Simulation summary

With DFT-PBEsol, we obtain for iron (#229) (tensile loading in the [100] direction, uniaxial stress state) a minimum Fe–Fe distance at maximum stress among atoms that are neighbors in the unstrained crystal of 2.48 Å and a length of the longest original Fe–Fe bond at the stress maximum of 3.31 Å.